With r²SCAN, we obtain for amorphous Si0.55Mg0.25Ta0.11Ti0.09O1.805 (remark: a learned potential made the glass) a computed bandgap with tail states of 3.505 eV.
Calculations on substitutional Os on the Ti site (OsTi) in amorphous O0.6667Ti0.3333 (mean over sites) with HSE (remark: this method missed its lab check; a learned potential made the glass) yield a vertical CTL (-2 → -1) vs. VBM of 2.68 eV and a vertical (Franck–Condon) -2 → -1 transition level below the CBM of 1.56 eV.
With r2SCAN with HSE06's shift, we obtain for amorphous As12Ge27Se61 (remark: a learned potential made the glass) a refractive index at 1550 nm of 2.680.
Calculations on amorphous SiMgOxNy (Si:Mg = 53:47, O:N = 59:41) with r2SCAN+rVV10 (remark: a learned potential made the glass) yield an average Z*(Mg) of 2.05 e, an average Z*(N) of -2.22 e, an average Z*(O) of -1.89 e and an average Z*(Si) of 3.03 e.
With r2SCAN+rVV10, we obtain for amorphous Si (mass density 2.332 g cm⁻³) (remark: a learned potential made the glass; this method failed its lab check; its conductivities tend to be low) an Allen-Feldman thermal conductivity at 100 K of 0.535 W m-1 K-1, an Allen-Feldman thermal conductivity at 150 K of 0.714 W m-1 K-1, an Allen-Feldman thermal conductivity at 200 K of 0.814 W m-1 K-1, an Allen-Feldman thermal conductivity at 250 K of 0.873 W m-1 K-1, an Allen-Feldman thermal conductivity at 400 K of 0.949 W m-1 K-1 and an Allen-Feldman thermal conductivity at 500 K of 0.969 W m-1 K-1.
With HSE, we obtain for substitutional Fe on the Ta site (FeTa) in amorphous O0.7143Ta0.2857 (mean over sites) (remark: this method failed its lab check; a learned potential made the glass) a transition level ε(0/2-) measured from the VBM of 1.45 eV and a transition level ε(0/2-) measured down from the CBM of 3.44 eV.
With HSE, we obtain for Co on W's site in amorphous WO3 (mean over sites) (remark: this method failed its lab check; a learned potential made the glass) a transition level ε(0/2-) measured from the VBM of 2.25 eV, a transition level ε(0/2-) measured down from the CBM of 1.52 eV, a transition level ε(-/3-) measured from the VBM of 2.02 eV, a transition level ε(-/3-) measured down from the CBM of 1.75 eV, a transition level ε(0/3-) measured from the VBM of 2.11 eV and a transition level ε(0/3-) measured down from the CBM of 1.66 eV.
Calculations on substitutional Gd on the Al site (GdAl) in amorphous O0.6Al0.4 (mean over sites, Fermi level at the valence band's top, against hcp Gd and fcc Al) with r²SCAN (remark: the same calculation in HSE06 failed its lab check; a learned potential made the glass) yield a formation energy in charge state +1 of -0.08 eV, a formation energy in charge state 0 of 0.07 eV and a formation energy in charge state -1 of 4.61 eV.